{"compound": "HfAuN", "system": "(010)-oriented film, about 10 Å thick (on the ordered crystal's own axes)", "method": "r²SCAN", "work function [eV]": 4.00}
{"compound": "TiFe2In", "space_group": "P4/mmm", "system": "(110) surface, 6.4 Å film", "method": "BEEF-vdW", "remark": "doubtful", "net spin moment [μB/atom]": 0.73}
{"compound": "Hf5Sn3", "space_group": "P63/mcm", "system": "neutral B at an interstitial site (B_i), 32-atom cell, Hf-rich", "method": "BEEF-vdW", "energy of formation [eV]": -2.19}
{"compound": "Al3InO6", "space_group": "Cm", "method": "mBJ", "remark": "doubtful", "hole effective mass (harmonic mean over directions) [m₀]": 3.687}
{"compound": "LaRu2B2", "system": "(010)-oriented film, about 9 Å thick", "method": "PBEsol+DMFT", "maximum PM-phase persistent d-shell moment [μ_B]": 0.143, "instantaneous d-shell moment (maximum over sites) [μ_B]": 1.520, "quasiparticle mass enhancement": 1.136}
{"compound": "Y2Sc4O9", "space_group": "Cm", "system": "neutral Sc-on-Y antisite defect (Sc_Y) (site 2 of 2), 30-atom cell, from the pure elements", "method": "LDA", "remark": "doubtful: it includes the strain energy of another functional's geometry", "energy of formation [eV]": 0.34}
{"compound": "Al2Te5", "space_group": "I4/m", "method": "PET-OMat-S (machine-learned potential)", "enthalpy of formation [eV per atom]": -0.33}
{"compound": "Fe2ZnAl", "space_group": "P4/mmm", "system": "Si on the Al site (Si_Al), 1 in 8", "method": "r²SCAN", "electronic density of states near the Fermi level (within about 0.4 eV) [states/eV per atom]": 0.562, "spin polarization P close to the Fermi level [%]": -40.17, "total magnetization of the cell [μ_B]": 36.35, "highest spin magnetic moment among all atomic sites [μ_B]": 2.428}
{"compound": "Cd3Zn3SSe5", "space_group": "P1", "system": "neutral Se vacancy defect (Vac_Se) (site 2 of 5), 24-atom cell, from the pure elements", "method": "HSE", "energy of formation [eV]": 3.18}
{"compound": "TiVN", "space_group": "P4/nmm", "system": "(100) surface, 6.0 Å film", "method": "r²SCAN", "surface energy [J/m2]": 2.93}
{"compound": "TaMoN", "space_group": "P4/nmm", "system": "(101) surface, 8.6 Å film", "method": "r²SCAN", "⟨dNN⟩ [Å]": 2.132, "height difference between the highest and lowest nuclei in the film [Å]": 7.456, "shortest interatomic distance [Å]": 2.004}
{"compound": "Al8N2P4SbAs", "space_group": "Amm2", "method": "GGA-PBEsol", "electronic density of states near the Fermi level (within about 0.4 eV) [states/eV per atom]": 0.076, "alloy formation enthalpy from the Pmm2 parent compounds Al4NP2As and Al4NP2Sb [meV per atom]": 6.767}
{"compound": "Cs3NaTe4", "space_group": "Immm", "system": "(010) face, 9.7 Å film", "method": "HISS+SOC", "remark": "doubtful: it includes the strain energy of another functional's geometry", "surface energy [J/m2]": 0.35}
{"compound": "TaSn3S8", "space_group": "C2/m", "system": "ultrathin sheet, 2 layers", "method": "r2SCAN+D3(BJ)", "⟨dNN⟩ [Å]": 2.513, "thickness d from the bottommost to the topmost atom [Å]": 8.976, "average interlayer distance d [Å]": 5.907}
{"compound": "Al7P6As", "space_group": "R3m", "system": "neutral As-on-Al antisite defect (As_Al) (site 4 of 7), 56-atom cell", "method": "PBEsol0", "remark": "doubtful", "calculated maximum bandgap in the neighbourhood of the Fermi energy [eV]": 0.972}
{"compound": "Ag8Al", "space_group": "I4/mmm", "method": "MGGAC", "calculated E_gap [eV]": 0.00}
{"compound": "NbMoAg2Al4", "space_group": "Pmm2", "system": "Au substituting for Ag (next to 2 Ag, 6 Al, 2 Mo and 2 Nb), 1 in 8", "method": "HSE", "electronic density of states near the Fermi level (within about 0.4 eV) [states/eV per atom]": 0.496}
{"compound": "ScGe2", "space_group": "Cmcm", "system": "(100) surface, 3.9 Å film", "method": "BEEF-vdW", "work function [eV]": 4.30}
{"compound": "La2Cu3MnGe4", "space_group": "C222", "system": "Si on the Ge site (Si_Ge) (site 1 of 3), 1 in 12", "method": "HISS", "electronic density of states near the Fermi level (within about 0.4 eV) [states/eV per atom]": 0.206, "spin polarization P close to the Fermi level [%]": 18.10, "total magnetization of the cell [μ_B]": 12.66, "highest spin magnetic moment among all atomic sites [μ_B]": 4.321}
{"compound": "Nb8Au", "space_group": "I4/mmm", "system": "(110) surface, 20.5 Å film", "method": "GGA-PBEsol", "electronic density of states near the Fermi level (within about 0.2 eV) [states/eV per atom]": 1.018}
{"compound": "Ag2PbBr4", "space_group": "C2/m", "system": "(110) face, 4.2 Å film", "method": "r²SCAN", "CBM depth below vacuum [eV]": 4.59}
{"compound": "Sn3PtS5Te3", "space_group": "Cm", "system": "Bi on the Sn site (Bi_Sn) (site 1 of 3), 1 in 6", "method": "rVV10", "electronic density of states near the Fermi level (within about 0.4 eV) [states/eV per atom]": 0.320}
{"compound": "strontium iron molybdenum oxide", "space_group": "I4/m", "system": "(100) face, 5.5 Å film", "method": "PBEsol+SOC", "highest spin magnetic moment among all atomic sites [μ_B]": 3.393, "maximum absolute site-resolved orbital moment m_orb [μ_B]": 0.110}
{"compound": "Rb5Hg19", "space_group": "I4/m", "system": "neutral Hg interstitial, 24-atom cell, Rb-rich", "method": "vdW-DF-C09", "remark": "doubtful: it includes the strain energy of another functional's geometry", "energy of formation [eV]": 0.46}